Crystal, Symmetry, Theory, Shear modulus [GPa], Elastic modulus [GPa], experiment
Sc3MgO, No. 221, r2SCAN, 68, 162, -
CaLaSi4, No. 119, r2SCAN, 47, 116, -
Sc3Ga5O12, No. 230, r2SCAN, 86, 223, -
Ca3(PO4)2, R-3m, r2SCAN, 49, 129, "Ca3(PO4)2 (β, R3c): Young's modulus 130 GPa (ceramic, fully dense, ultrasonic)"